Computed values

crystal; method; remark; log10 of the compensating charge per cm³
Ge, doped with 10^20.05 cm⁻³ Ga, grown at 700 °C; HSE (25% exact exchange in Si, 33% in Ge) defect energies in mass action; an upper limit; 12
MoSe2 grown at 800 °C (anion share 0.3) with Nb at a doping level of 10^19.3 cm⁻³; VASP (PBEsol); an upper limit; 12